SrAl2Si2, film with its surfaces parallel to the (11-20) planes, film thickness ~8 Å, plane indexed on the ordered lattice, Y replacing the outermost Sr atoms by r2SCAN meta-GGA -> work function 3.9 eV